Calculated properties

Crystal & Space group & Case & Theory & Remark & γ$_{surf}$ [J/m²] \\
\hline
monoclinic V$_{2}$TaN & C2/m, #12 & (001)-oriented surface, 8.4 Å slab & AM05 & doubtful: it includes the strain energy of another functional's geometry & 4.00 \\